With harmonic transition-state theory on r2SCAN+rVV10//rev-vdW-DF2, we obtain for CH3OH(ad) → CH3O(ad) + H(ad) on Cp/Ir(111) (Cp precoverage 1.9 × 10¹⁴ cm⁻²) (1.61 nm² cell) (remark: the same calculation in rev-vdW-DF2 missed its lab check on clean surfaces' barriers; the layer has a lower arrangement that the search missed) a log10 kf(200 °C) in s⁻¹ of 7.0, a log10 kf(300 °C) in s⁻¹ of 7.8, a log10 kf(400 °C) in s⁻¹ of 8.3 and a log10 of the reverse rate coefficient in s⁻¹ per surface site at 300 °C, for unit coverages of the reacting species of 6.4. With harmonic transition-state theory on optB88-vdW//rev-vdW-DF2, we obtain for C–H bond cleavage in adsorbed cyclopentadienyl to give cyclo[CCHCHCHCH]* + H* on Si/Ti-terminated Ti5Si3(0001) (remark: the same calculation in rev-vdW-DF2 missed its lab check on barriers; the program warned about an electronic state) a log10 kf(200 °C) in s⁻¹ of 5.4, a log10 kf(300 °C) in s⁻¹ of 6.7, a log10 kf(400 °C) in s⁻¹ of 7.7 and a log10 of the reverse rate coefficient in s⁻¹ per surface site at 300 °C, for unit coverages of the reacting species of -1.5. Calculations on the reaction Ru(acac)3* → Ru(CH3C(O)CHC(CH2)O)(acac)2* + H* on Ru(0001) precovered with 15.7 Zn per nm² (1.59 nm² cell, acac: acetylacetonate) with harmonic transition-state theory on RPBE//rev-vdW-DF2 (remark: may be too fast, as any rise to the separated fragments isn't counted; the reactant is unbound in this method, so this means little) yield a log10 kf(200 °C) in s⁻¹ of -18.6, a log10 kf(300 °C) in s⁻¹ of -13.2 and a log10 kf(400 °C) in s⁻¹ of -9.4. With harmonic transition-state theory on optB88-vdW//rev-vdW-DF2, we obtain for the reaction chd* → cyclo[CH2CHCHCHCHCH]* + H* on Rh(111) precovered with 7.9 CO per nm² (1.01 nm² cell, chd: 1,3-cyclohexadiene) (remark: the same calculation in rev-vdW-DF2 missed its lab check on clean surfaces' barriers) a log10 kf(200 °C) in s⁻¹ of 10.1, a log10 kf(300 °C) in s⁻¹ of 10.6, a log10 kf(400 °C) in s⁻¹ of 10.9 and a log10 of the reverse rate coefficient in s⁻¹ per surface site at 300 °C, for unit coverages of the reacting species of 7.9. With harmonic transition-state theory on RPBE//rev-vdW-DF2, we obtain for dissociation of adsorbed AlH(CH3)2 into Al(CH3)2* and H* on Al-terminated Al3Ta(110) bearing 8.6 CH3 per nm² (1.4 nm² cell) (remark: an adsorbed state may be short-lived; the layer has a lower arrangement that the search missed; the layer rearranges into a higher form than its reference, and a lower one may exist) a log10 kf(200 °C) in s⁻¹ of -16.0, a log10 kf(300 °C) in s⁻¹ of -11.4 and a log10 kf(400 °C) in s⁻¹ of -8.2. With harmonic transition-state theory on rev-vdW-DF2, we obtain for SiF2N(CH3)2_ad → N(CH3)2_ad + SiF2_ad on NiSi(010) (Ni/Si-term., b < a < c) (remark: this method missed its lab check on barriers) a log10 kf(200 °C) in s⁻¹ of 6.3, a log10 kf(300 °C) in s⁻¹ of 7.5, a log10 kf(400 °C) in s⁻¹ of 8.3 and a log10 of the reverse rate coefficient in s⁻¹ per surface site at 300 °C, for unit coverages of the reacting species of 7.7. Calculations on the reaction AlH(iPr-amd)* → Al(iPr-amd)* + H* on Al/Cu-terminated η2-CuAl(001) (axes b < c < a) (iPr-amd: N,N'-diisopropylacetamidinate) with harmonic transition-state theory on optB88-vdW//rev-vdW-DF2 (remark: the same calculation in rev-vdW-DF2 missed its lab check on barriers; the barrier may be far too high, as the path may not begin at the reactant's lowest pose) yield a log10 kf(200 °C) in s⁻¹ of 4.1, a log10 kf(300 °C) in s⁻¹ of 6.2, a log10 kf(400 °C) in s⁻¹ of 7.7 and a log10 of the reverse rate coefficient in s⁻¹ per surface site at 300 °C, for unit coverages of the reacting species of 10.9. With harmonic transition-state theory on rev-vdW-DF2, we obtain for the AlH2(CH3)* → AlH(CH3)* + H* step on Al-terminated D0₂₃-ZrAl3(110) (remark: this method missed its lab check on barriers) a log10 kf(200 °C) in s⁻¹ of 10.5, a log10 kf(300 °C) in s⁻¹ of 11.1, a log10 kf(400 °C) in s⁻¹ of 11.5, a log10 of the reverse rate coefficient in s⁻¹ per surface site at 300 °C, for unit coverages of the reacting species of 11.8 and a reactive sticking coefficient at 300 °C (log10) of 0.0. With harmonic transition-state theory on r2SCAN+rVV10//rev-vdW-DF2, we obtain for the reaction Ni(tmeda)* → Ni(CH3N(CH2)CH2CH2N(CH3)CH3)* + H* on Al-terminated NiAl(100) (tmeda: tetramethylethylenediamine) (remark: the same calculation in rev-vdW-DF2 missed its lab check on barriers; the barrier may be too low, as DFT didn't follow the whole path) a log10 kf(200 °C) in s⁻¹ of 2.0, a log10 kf(300 °C) in s⁻¹ of 3.9, a log10 kf(400 °C) in s⁻¹ of 5.2 and a log10 of the reverse rate coefficient in s⁻¹ per surface site at 300 °C, for unit coverages of the reacting species of -4.5. Calculations on the reaction MoO2(acac)2* → MoO2(CH3C(O)CC(CH3)O)(acac)* + H* on Mo(110) precovered with 4.6 H per nm² (1.75 nm² cell, acac: acetylacetonate) with harmonic transition-state theory on optB88-vdW//rev-vdW-DF2 (remark: the same calculation in rev-vdW-DF2 missed its lab check on clean surfaces' barriers; an adsorbed state may be short-lived; may be too fast, as any rise to the separated fragments isn't counted) yield a log10 kf(200 °C) in s⁻¹ of 5.9, a log10 kf(300 °C) in s⁻¹ of 7.2 and a log10 kf(400 °C) in s⁻¹ of 8.1. With harmonic transition-state theory on rev-vdW-DF2, we obtain for the reaction CH3CHCHC* → CH2CHCHC* + H* on Mo/Si-terminated tetragonal MoSi2(110) (remark: this method missed its lab check on barriers) a log10 kf(200 °C) in s⁻¹ of 2.0, a log10 kf(300 °C) in s⁻¹ of 3.8, a log10 kf(400 °C) in s⁻¹ of 5.2 and a log10 of the reverse rate coefficient in s⁻¹ per surface site at 300 °C, for unit coverages of the reacting species of 6.3. With harmonic transition-state theory on optB88-vdW//rev-vdW-DF2, we obtain for the reaction Ni(cyclo[C(CHCH3)CHCHCHCH])(EtCp)* → Ni(EtCp)* + cyclo[C(CHCH3)CHCHCHCH]* on Ni(111) (remark: the same calculation in rev-vdW-DF2 missed its lab check on barriers; an adsorbate's ring lies on the surface, and has nearly left its metal) a log10 kf(200 °C) in s⁻¹ of 10.7, a log10 kf(300 °C) in s⁻¹ of 11.1 and a log10 kf(400 °C) in s⁻¹ of 11.5. With harmonic transition-state theory on optB88-vdW//rev-vdW-DF2, we obtain for the reaction H2* + Cl* → HCl* + H* on Si-terminated CoSi2(111) precovered with 9.9 Cl per nm² (1.12 nm² cell) (remark: the same calculation in rev-vdW-DF2 missed its lab check on clean surfaces' barriers; the surface itself rearranges; the layer rearranges into a lower form than its reference; the layer has a lower arrangement that the search missed; the barrier may be too high, as the path starts above the reactants' lowest state; may include a further rebuilding of the surface) a log10 of the forward reaction rate per site in s⁻¹ at unit coverages and 200 °C of -16.8, a log10 of the forward reaction rate per site in s⁻¹ at unit coverages and 300 °C of -12.1, a log10 of the forward reaction rate per site in s⁻¹ at unit coverages and 400 °C of -8.8 and a log10 of the reverse rate coefficient in s⁻¹ per surface site at 300 °C, for unit coverages of the reacting species of -11.4. With harmonic transition-state theory on r2SCAN+rVV10//rev-vdW-DF2, we obtain for the dissociation of adsorbed CH2NH into adsorbed CHNH and H on the Al/Ru-terminated RuAl(110) surface (remark: the same calculation in rev-vdW-DF2 missed its lab check on barriers; the slab's lower magnetic state isn't used) a log10 kf(200 °C) in s⁻¹ of 13.0, a log10 kf(300 °C) in s⁻¹ of 13.1, a log10 kf(400 °C) in s⁻¹ of 13.1, a log10 of the reverse rate coefficient in s⁻¹ per surface site at 300 °C, for unit coverages of the reacting species of 6.7 and a reactive sticking coefficient at 300 °C (log10) of 0.0. With harmonic transition-state theory on optB88-vdW//rev-vdW-DF2, we obtain for the reaction Co(EtCp)2* → Co(EtCp)* + (EtCp)* on Co(0001) (remark: the same calculation in rev-vdW-DF2 missed its lab check on barriers; the path may rise further; only an estimate, as no saddle converged) a log10 kf(200 °C) in s⁻¹ of -2.0, a log10 kf(300 °C) in s⁻¹ of 0.5, a log10 kf(400 °C) in s⁻¹ of 2.3, a log10 of the reverse rate coefficient in s⁻¹ per surface site at 300 °C, for unit coverages of the reacting species of -11.8 and a reactive sticking coefficient at 300 °C (log10) of -3.1. Calculations on *Al(CH2CHCH2)(CH3) → *Al(CH3) + *CH2CHCH2 on the Al-terminated (10-11) facet of Ni2Al3 with harmonic transition-state theory on optB88-vdW//rev-vdW-DF2 (remark: the same calculation in rev-vdW-DF2 missed its lab check on barriers) yield a log10 kf(200 °C) in s⁻¹ of 10.2, a log10 kf(300 °C) in s⁻¹ of 10.6, a log10 kf(400 °C) in s⁻¹ of 11.0 and a log10 of the reverse rate coefficient in s⁻¹ per surface site at 300 °C, for unit coverages of the reacting species of 4.1.